First-principles data

Ta at the Σ3 (112) symmetric tilt boundary with a [1-10] tilt axis in fcc copper, substitutional at Cu site, 1.6 solute atoms/nm²
functional: r²SCAN
minimum Ta-Cu distance: 2.57 Å
Bader partial charge on the Ta solute: 1.20 e
dilation normal to the GB plane relative to the clean GB: 0.06 Å